With transition-state theory on optB88-vdW//r2SCAN+rVV10 (no better than guessing on published processes), we obtain for the initial uptake of trimethylgallium after the inhibitor aniline (100 Pa; a full layer wherever it stays) on bare Mo(110) as against amorphous SiO<sub>2</sub> with 4.1 × 10¹⁴ OH/cm² (precursor at 10 Pa) (remark: r2SCAN+rVV10 missed its lab check on sticking probabilities; first steps on ideal surfaces, not a film's selectivity; one patch of a glass that a learned potential made; the slab has a lower form; this approach missed its lab check on selectivity) a log10 uptake rate on Mo(110) minus log10 uptake rate on SiO<sub>2</sub> at 150 °C of -15.1, a log10 uptake rate on Mo(110) minus log10 uptake rate on SiO<sub>2</sub> at 250 °C of -12.6 and a log10 uptake rate on Mo(110) minus log10 uptake rate on SiO<sub>2</sub> at 350 °C of -10.6.